CuSn3O4 [Amm2] by PBEsol+DMFT => largest persistent d-electron local moment in the paramagnet 0.003 μ_B, largest instantaneous d-shell magnetic moment 0.193 μ_B, quasiparticle mass enhancement 1/Z 1.000
Nb3WO8 [Pm-3m], +2.4% axial strain in the [111] direction by PBEsol+DMFT => largest persistent d-electron local moment in the paramagnet 1.437 μ_B, largest instantaneous d-shell magnetic moment 1.889 μ_B, quasiparticle mass enhancement 1/Z 3.324
cobalt monoxide [R3m] by PBEsol+DMFT => largest persistent d-electron local moment in the paramagnet 2.806 μ_B, largest instantaneous d-shell magnetic moment 2.841 μ_B
Mo6Sn2O [P-3m1] by PBEsol+DMFT => largest persistent d-electron local moment in the paramagnet 0.116 μ_B, largest instantaneous d-shell magnetic moment 1.757 μ_B, quasiparticle mass enhancement 1/Z 1.166
Co2Ni3Ag [P4/mmm], under biaxial strain of +1.5% in the (001) plane by PBEsol+DMFT => largest persistent d-electron local moment in the paramagnet 1.364 μ_B, largest instantaneous d-shell magnetic moment 1.777 μ_B, quasiparticle mass enhancement 1/Z 3.443
Ni2Cd3 [P-3m1] by PBEsol+DMFT => largest persistent d-electron local moment in the paramagnet 0.076 μ_B, largest instantaneous d-shell magnetic moment 0.891 μ_B, quasiparticle mass enhancement 1/Z 1.298
Ta2RuAl [Immm] by PBEsol+DMFT => largest persistent d-electron local moment in the paramagnet 0.091 μ_B, largest instantaneous d-shell magnetic moment 1.480 μ_B, quasiparticle mass enhancement 1/Z 1.053
Fe2Pt [Fd-3m] by PBEsol+DMFT => largest persistent d-electron local moment in the paramagnet 1.983 μ_B, largest instantaneous d-shell magnetic moment 2.449 μ_B
SrRu2O6 [P-31m], +2.25% shear, axes [1-100] and [0001] by PBEsol+DMFT => largest persistent d-electron local moment in the paramagnet 0.791 μ_B, largest instantaneous d-shell magnetic moment 1.858 μ_B, quasiparticle mass enhancement 1/Z 1.927
TiZn3 [P63/mmc], constrained to the ZrZn3 lattice by PBEsol+DMFT => largest persistent d-electron local moment in the paramagnet 0.334 μ_B, largest instantaneous d-shell magnetic moment 1.845 μ_B, quasiparticle mass enhancement 1/Z 1.264
Mo2InGaO8 [Imm2] by PBEsol+DMFT => largest persistent d-electron local moment in the paramagnet 1.381 μ_B, largest instantaneous d-shell magnetic moment 1.966 μ_B
copper(II) oxide [P42/mmc] by PBEsol+DMFT => largest persistent d-electron local moment in the paramagnet 0.832 μ_B, largest instantaneous d-shell magnetic moment 0.937 μ_B